CO2 phase III, at 2 GPa by DD-r²SCANH → calculated minimum direct band gap 12.46 eV